When Ga3Al3N4Sb2 in P3m1, No. 156 is calculated with DFT-r2SCAN, the mean atomic volume is 16.1 Å^3/atom.

We ran DFT-PBEsol on Mn2N in Pnnm, No. 58 and found that its mean atomic volume is 9.3 Å^3/atom.